DFT results

According to HSE06, thortveitite (Sc2Si2O7) [C2/m] (under biaxial strain of +3% in the (001) plane) has a calculated direct gap Eg,dir of 6.393 eV. Experiment gives InSe (phase not stated) a bulk modulus of 24 GPa. According to PBE+D3(BJ), ε-InSe [P-6m2] has a K0 of 27 GPa. At the PBEsol level, Ni2AgSn [Fm-3m] shows a volume per atom of 14.1 Å3/atom. At the PBE+D4 level, Rb2AgInBr6 [Fm-3m] (under biaxial strain of +1.2% in the (001) plane) (remark: doubtful: the gap is so narrow that the bands may be crossed or inverted) shows a calculated direct gap Eg,dir of 0.170 eV.